compound & symmetry & method & shear modulus [GPa] & Young's modulus [GPa] \\
\hline
tetragonal spinel cadmium manganite & - & DFT (r2SCAN) & 37 & 101 \\
CaAlGeH & P4/nmm & DFT (r2SCAN) & 34 & 84 \\
Li11TiBi5 & Cm & DFT (r2SCAN) & 21 & 51 \\
CrP2O7 & P21 & r2SCAN+U & 46 & 112 \\